Calculated properties

WMo3 intermetallic [R-3m, No. 166] by PET-OMAD-S (machine-learned potential) → volume 15 Å³/atom
indium gallium selenide (InGaSe2) [P-6m2, No. 187] by GLLB-SC → mean electron mass 0.13 m_e
cubic SrVO3 [Pm-3m, No. 221] by DFT-r2SCAN → density of states within about 0.2 eV of the Fermi level 0.282 states/eV per atom, spin polarisation near the Fermi level 87.55 %
hafnium niobium chromium nitride (Hf3Nb3CrN7) [Cm, No. 8] by DFT (LDA) → energy of formation -1.7 eV/atom
Ge3Si7 [Imm2] by GFN1-xTB (tight binding) → volume 23 Å³/atom
VBr2 (vanadium(II) bromide) [P-3m1, No. 164] by DFT (LDA) (remark: not the ground state) → net moment 1.0 μB/atom
γ-titanium aluminide [P4/mmm, No. 123] by DFT-PBE → elastic Debye temperature 557.7 K
L12 LiAl3, +4.5% [001]/[110] shear strain by CHGNet 0.3.0 (machine-learned potential) (remark: without LO-TO splitting) → top optical phonon 362 cm-1
Sr2TiMnO6 [P4/mmm], +1% uniaxial strain along [100] by DFT (LDA) (remark: not the ground state; doubtful) → density of states within about 0.2 eV of the Fermi level 0.119 states/eV per atom, spin polarisation near the Fermi level 89.23 %
fcc cadmium by RPBE (remark: doubtful) → mean Fermi velocity 14.66 10⁵ m/s
Bi3SbTe6 [Pm, No. 6], uniaxial [100] strain of +2.4%, laterally clamped by r2SCAN+D3(BJ) → theoretical band gap 0.5 eV
spinel Mg2VO4, ferromagnetic order by DFT-PBEsol (remark: doubtful: the average over energy may be far from the value at the Fermi level itself, and can even change the other way) → density of states within about 0.4 eV of the Fermi level 0.369 states/eV per atom
NbW3C2N2 [Pmm2, No. 25], -2% (001) biaxial strain by DFT-r2SCAN → density of states within about 0.2 eV of the Fermi level 0.211 states/eV per atom, mean in-plane stress, positive in tension -18.94 GPa
In4AlP2Sb3 [Imm2, No. 44], -0.5% (001) biaxial strain by DFT-PBEsol → volume 29 Å³/atom
MoCu intermetallic [P4/mmm, No. 123] by PET-OMAD-S (machine-learned potential) → volume 13 Å³/atom
LiNO3 (lithium nitrate) [R-3c, No. 167] by HSE06@PBE → theoretical smallest direct gap 5.602 eV